First-principles data

TiVCo₂Si₂ (Pmn2₁) by DFT-PBE => formation energy from the elements -0.7 eV atom⁻¹